DFT results

clean InP(001)-2×4 with heterodimers, reaction InCl(g) → InCl* (adsorption of a growth species), simulation cell of area 2.77 nm²; r2SCAN+rVV10; change in the cell's outward dipole (with the molecule adsorbed, from the slab before adsorption): -0.25 e Å